Computed values

[PBEsol] PdNiGe2 (P21/m, monoclinic), -1.2% uniaxial strain along [001]: atomic volume = 14.4 Å³/atom
[PET-OMat-S (machine-learned potential)] CaInSn (P63/mmc, hexagonal), at 1.5 GPa: atomic volume = 26.9 Å³/atom